Q: What does DFT-LDA give for C7 Ge1 Pb2 Si6 in #156?
A: The density of states within about 0.4 eV of the Fermi level is 0.133 states/eV per atom.

Task: estimate the DFT (PBEsol) result for tetragonal La4310 (-1.6% biaxial strain in the (001) plane).
Answer: density of states within about 0.4 eV of the Fermi level 0.230 states/eV per atom, energy relative to the unstrained cell 6.343 meV/atom and mean in-plane stress, positive in tension -5.818 GPa

Q: What does r2SCAN meta-GGA give for HfV3O8 in C222?
A: The density of states within about 0.4 eV of the Fermi level is 0.492 states/eV per atom, the spin polarisation near the Fermi level is 99.88 % and the largest spin moment on one atom is 1.171 μB.

Task: estimate the DFT (PBE) result for Br1 Cd1 P1 Zn1 in #8.
Answer: density of states within about 0.4 eV of the Fermi level 0.070 states/eV per atom

Task: estimate the DFT-LDA result for Mo1 Ta1 W2 in #15.
Answer: density of states within about 0.4 eV of the Fermi level 0.451 states/eV per atom

Q: What does DFT (PBE) give for WMoAl10 in P312 (+1% uniaxial strain along [11-20])?
A: The density of states within about 0.4 eV of the Fermi level is 0.192 states/eV per atom.

Task: estimate the r2SCAN+rVV10 result for Cd1 O3 Pb1 Zn1 in #99 (on the lattice of ZnCdSnO3).
Answer: density of states within about 0.4 eV of the Fermi level 0.055 states/eV per atom

Task: estimate the vdW-DF2 result for Mo3 Se1 Te7 W1 in #6 (+2.4% biaxial strain in the (001) plane, other dimensions held).
Answer: density of states within about 0.4 eV of the Fermi level 0.387 states/eV per atom

Q: What does DFT-LDA give for VO in I4/mmm (+5.4% shear strain between [110] and [001])?
A: The density of states within about 0.4 eV of the Fermi level is 0.794 states/eV per atom, the largest spin moment on one atom is 1.396 μB, the energy relative to the unstrained cell is -4.853 meV/atom and the shear stress is -3.235 GPa.

Q: What does rev-vdW-DF2 give for AsMnO3 in I4mm (on the lattice of SbMnO3)?
A: The density of states within about 0.4 eV of the Fermi level is 0.279 states/eV per atom, the spin polarisation near the Fermi level is 71.90 % and the largest spin moment on one atom is 4.003 μB.

Task: estimate the revPBE result for Fe4 O9 Ta2 in #165 (+1.5% biaxial strain in the (0001) plane).
Answer: density of states within about 0.4 eV of the Fermi level 0.515 states/eV per atom, spin polarisation near the Fermi level -100 % and largest spin moment on one atom 3.616 μB

Task: estimate the DFT (PBEsol) result for ordered Zr0.125Hf0.875Si in #47 (at 8 GPa).
Answer: density of states within about 0.4 eV of the Fermi level 0.443 states/eV per atom

Task: estimate the DFT (PBE) result for Mo1 Nb1 S8 W2 in #44 (-4.5% uniaxial strain along [001]) (remark: doubtful: the average over energy may be far from the value at the Fermi level itself, and can even change the other way).
Answer: density of states within about 0.4 eV of the Fermi level 0.252 states/eV per atom

Task: estimate the PBE+D3(BJ) result for As2AlB3N6 in P3m1 (at 6 GPa).
Answer: density of states within about 0.4 eV of the Fermi level 0.176 states/eV per atom

Task: estimate the TPSS result for Sn5Ge in Cm.
Answer: density of states within about 0.4 eV of the Fermi level 0.101 states/eV per atom

Task: estimate the DFT-LDA result for Cd3SeTe2 in C2/m (remark: doubtful).
Answer: density of states within about 0.4 eV of the Fermi level 0.309 states/eV per atom

Q: What does PBE+rVV10L give for S1 Se7 Sn1 W3 in #156?
A: The density of states within about 0.4 eV of the Fermi level is 0.171 states/eV per atom.

Q: What does RPBE give for Hf3 Nb1 O8 in #115 (remark: doubtful: the average over energy may be far from the value at the Fermi level itself, and can even change the other way)?
A: The density of states within about 0.4 eV of the Fermi level is 0.260 states/eV per atom.

Task: estimate the DFT-LDA result for ZnNi2O4 spinel.
Answer: density of states within about 0.4 eV of the Fermi level 0.615 states/eV per atom, spin polarisation near the Fermi level 63.41 % and largest spin moment on one atom 0.693 μB

Task: estimate the DFT (PBE) result for Co7 Mo3 Ti3 in #160 (+1.5% biaxial strain in the (11-20) plane, other dimensions held).
Answer: density of states within about 0.4 eV of the Fermi level 1.248 states/eV per atom

Q: What does r2SCAN+D3(BJ)-ATM give for In3B5N8 in P3m1?
A: The density of states within about 0.4 eV of the Fermi level is 0.238 states/eV per atom.

Task: estimate the DFT-LDA result for N6 Nb3 Ta2 Ti1 in #156.
Answer: density of states within about 0.4 eV of the Fermi level 0.311 states/eV per atom

Q: What does DFT (PBE) give for Al2 Cu7 Ga2 in #187 (+1% uniaxial strain along [1-100])?
A: The density of states within about 0.4 eV of the Fermi level is 0.225 states/eV per atom, the energy relative to the unstrained cell is 0.671 meV/atom and the uniaxial stress, positive in tension is 1.548 GPa.

Q: What does GFN1-xTB (tight binding) give for Mo3 Re1 S8 in #44?
A: The density of states within about 0.4 eV of the Fermi level is 0.238 states/eV per atom.